Q: What does HSE06 give for Co_Si in 4H-SiC (4H polytype, charge 0, spin 1/2, on the hexagonal site of Si, about Cs symmetry, nucleus: Co with 4 C at 1.92 to 1.96 Å, part of the defect and with the most spin) (remark: transition-metal guests' couplings missed their lab check; may be spin-contaminated; the orbital term is left out, and may be large)?
A: The smallest-magnitude principal value of the ⁵⁹Co hyperfine tensor is -168 MHz, the principal component of A(⁵⁹Co) with intermediate magnitude is 171 MHz, the largest-magnitude principal value of the ⁵⁹Co hyperfine tensor is -208 MHz and the ⁵⁹Co isotropic HFC constant (core-electron contribution) is -360 MHz.